Simulation summary

the aqueous [TiF5(H2O)]⁻ ion (singlet with an octahedral ligand arrangement) was studied in ωB97M-V/SMD//B3LYP-D4 with no outer waters, where its lowest Wiberg bond order from Ti to F equals 0.67, its highest Wiberg bond order from Ti to F equals 0.78 and its Wiberg bond order from Ti to water equals 0.25.

aqueous-phase [TiF2(H2O)4]2+ (singlet with an octahedral ligand arrangement) was studied in ωB97M-V/SMD//B3LYP-D4 with no outer waters, where its lowest Wiberg bond order from Ti to F equals 0.94, its highest Wiberg bond order from Ti to F equals 0.96, its lowest Wiberg bond order from Ti to water equals 0.38 and its highest Wiberg bond order from Ti to water equals 0.47.